crystal; symmetry; theory; modulus of rigidity [GPa]; modulus of elasticity in tension [GPa]; ν; crystal density [g/cm3]; bulk modulus of elasticity [GPa]; universal elastic anisotropy index
rhombohedral SrIn2Sn2; R-3m, no. 166; r²SCAN; 12.1; 32.6; 0.35; 6.14; 34.2; 0.97
tetragonal SrRhPdGa2; I-4m2, no. 119; r²SCAN; 41.1; 105; 0.28; 7.42; 76.5; 0.43
orthorhombic Sr2AgAu2; Immm, no. 71; r²SCAN; 20.2; 53.5; 0.33; 8.46; 50.9; 0.35
cubic ZrCoIrIn; F-43m, no. 216; r²SCAN; 74.3; 195; 0.31; 11.5; 174; 0.55
In2GeS4; Pnma; r²SCAN; 22.2; 57.1; 0.29; 4.50; 42.8; 0.41
La2CoTi3O10; I-4m2; r²SCAN+U; 74.5; 192; 0.29; 5.35; 144; 0.89
tetragonal BaCu2GaS4; I-42m, no. 121; r²SCAN; 22.3; 60.0; 0.34; 4.54; 60.0; 0.66
Sc12Ni6Zn; Im-3; r²SCAN; 31.5; 83.4; 0.32; 4.43; 78.9; 0.01
tetragonal Fe2Pt3Au; P4/mmm, no. 123; r²SCAN; 54.8; 151; 0.38; 16.7; 205; 0.48
tetragonal Sc4NiAg3; P4/mmm, no. 123; r²SCAN; 33.7; 90.3; 0.34; 6.21; 94.7; 0.63
monoclinic La6Se5; C2/m, no. 12; r²SCAN+rVV10; 31.0; 80.0; 0.29; 6.14; 64.0; 1.8
monoclinic MgGa4O7; C2/c, no. 15; r²SCAN; 47.1; 126; 0.33; 4.68; 125; 1.2